* wolfram in Pm-3n, He interstitial (He_i), another low site, He next to 4 W, 1.79 Å from the nearest ideal W site: DFT-r2SCAN He Bader charge -0.19 e, Bader atomic volume of helium 3.3 Å^3
* borosilicate glass with four B to 15 Si (modelled as Si30B8O72), one He atom, at one cell's lowest site, centred 3.28 Å from the nearest atom of the undisturbed glass, closest contact He to O 3.28 Å, at rest: r2SCAN+rVV10 (remark: the glass is a bond-switching model) q_Bader(He) 0.00 e, maximum atomic displacement of the glass 0.02 angstrom, glass strain energy 0.00 eV